Calculated properties

In experiments on unstrained CdS (hexagonal, P63mc), the shear modulus is 15 GPa (polycrystal, 293 K), the Young's modulus is 42 GPa (293 K, polycrystal average from single-crystal data) and the Poisson's ratio is 0.38 (293 K, polycrystal average from single-crystal data). PET-OMat-S (machine-learned potential) gives CdS (F-43m) (on the lattice of CdSe) a G$_{H}$ of 17.07 GPa, a VRH-averaged elastic modulus E of 42.00 GPa, a C$_{11}$ of 41.17 GPa, a C$_{12}$ of 18.40 GPa, a C$_{44}$ of 22.39 GPa and a Poisson's ratio (Hill) of 0.231.
GGA-PBEsol predicts that Mg6LuSc (P-6m2) (+1.8% shear strain between [11-20] and [0001]) has an electronic density of states near the Fermi level (within about 0.2 eV) of 0.869 states/eV per atom, a strain energy of 0.406 meV per atom and a τ of 0.337 GPa.